Computed values

crystal; symmetry; method; lowest zone-center optical phonon frequency (negative if imaginary) [1/cm]
Pb2LaNbO6; I4/m; MACE-MPA-0 (machine-learned potential); -124.5